{"formula": "IrO(CH2CHCH2)(ads) → Ir(CH2CHCH2)(ads) + O(ads) on the Ir(111) surface", "xc": "harmonic transition-state theory on r2SCAN+rVV10//rev-vdW-DF2", "remark": "the same calculation in rev-vdW-DF2 missed its lab check on barriers", "log10 of the forward rate constant in s⁻¹ (200 °C)": 8.9, "log10 of the forward rate constant in s⁻¹ (300 °C)": 9.7, "log10 of the forward rate constant in s⁻¹ (400 °C)": 10.3, "log10 of the backward rate constant in s⁻¹ (300 °C, per site at unit coverages)": 7.3}
{"formula": "splitting of chemisorbed CH3C(CH)CH3 into adsorbed CH3C(C)CH3 and a hydrogen adatom on Al-terminated Al3Ti(110)", "xc": "harmonic transition-state theory on optB88-vdW//rev-vdW-DF2", "remark": "the same calculation in rev-vdW-DF2 missed its lab check on barriers", "log10 of the forward rate constant in s⁻¹ (200 °C)": 9.1, "log10 of the forward rate constant in s⁻¹ (300 °C)": 9.8, "log10 of the forward rate constant in s⁻¹ (400 °C)": 10.3, "log10 of the backward rate constant in s⁻¹ (300 °C, per site at unit coverages)": 10.4}
{"formula": "CH3C(O)NCH2(ads) → CH3C(O)NCH(ads) + H(ads) on the Ru(10-15) surface", "xc": "harmonic transition-state theory on rev-vdW-DF2", "remark": "this method missed its lab check on barriers", "log10 of the forward rate constant in s⁻¹ (200 °C)": 8.3, "log10 of the forward rate constant in s⁻¹ (300 °C)": 9.0, "log10 of the forward rate constant in s⁻¹ (400 °C)": 9.6, "log10 of the backward rate constant in s⁻¹ (300 °C, per site at unit coverages)": 8.1, "log10 of the reaction probability per collision from the gas (300 °C)": 0.0}
{"formula": "the reaction MoO2F2* → MoOF2* + O* on Mo(321)", "xc": "harmonic transition-state theory on RPBE//rev-vdW-DF2", "remark": "it probably has a faster way to split", "log10 of the forward rate constant in s⁻¹ (200 °C)": 11.0, "log10 of the forward rate constant in s⁻¹ (300 °C)": 11.4, "log10 of the forward rate constant in s⁻¹ (400 °C)": 11.7, "log10 of the backward rate constant in s⁻¹ (300 °C, per site at unit coverages)": 7.6, "log10 of the reaction probability per collision from the gas (300 °C)": 0.0}
{"formula": "splitting of adsorbed CH3OH into adsorbed CH3O and one hydrogen adatom on the silicon-terminated (10-11) plane of hexagonal MoSi2", "xc": "harmonic transition-state theory on rev-vdW-DF2", "remark": "this method missed its lab check on barriers", "log10 of the forward rate constant in s⁻¹ (200 °C)": 10.6, "log10 of the forward rate constant in s⁻¹ (300 °C)": 11.0, "log10 of the forward rate constant in s⁻¹ (400 °C)": 11.3, "log10 of the backward rate constant in s⁻¹ (300 °C, per site at unit coverages)": 0.2, "log10 of the reaction probability per collision from the gas (300 °C)": -0.6}
{"formula": "formation of AlI* and N(CH3)2* from Al(N(CH3)2)I* on the Al3Ta(110) surface terminated by aluminum", "xc": "harmonic transition-state theory on optB88-vdW//rev-vdW-DF2", "remark": "the same calculation in rev-vdW-DF2 missed its lab check on barriers", "log10 of the forward rate constant in s⁻¹ (200 °C)": 1.5, "log10 of the forward rate constant in s⁻¹ (300 °C)": 3.5, "log10 of the forward rate constant in s⁻¹ (400 °C)": 5.0}
{"formula": "formation of MoCl2* and N* from MoNCl2* on the Mo/N-terminated β-Mo2N(001) slab", "xc": "harmonic transition-state theory on r2SCAN+rVV10//rev-vdW-DF2", "remark": "the same calculation in rev-vdW-DF2 missed its lab check on barriers; the saddle has no imaginary mode on a rigid slab; an earlier saddle may be higher", "log10 of the forward rate constant in s⁻¹ (200 °C)": -0.5, "log10 of the forward rate constant in s⁻¹ (300 °C)": 1.9, "log10 of the forward rate constant in s⁻¹ (400 °C)": 3.6, "log10 of the backward rate constant in s⁻¹ (300 °C, per site at unit coverages)": 1.5}
{"formula": "the reaction SiH3OC(CH3)(CHC(CH3)(O))* → acac* + SiH3* on Si-terminated PtSi(011) (axes b < a < c)", "case": "acac: acetylacetonate", "xc": "harmonic transition-state theory on RPBE//rev-vdW-DF2", "remark": "a lower, chelated state may have been missed; the saddle is mainly another motion than the bond's breaking", "log10 of the forward rate constant in s⁻¹ (200 °C)": 3.3, "log10 of the forward rate constant in s⁻¹ (300 °C)": 5.0, "log10 of the forward rate constant in s⁻¹ (400 °C)": 6.2}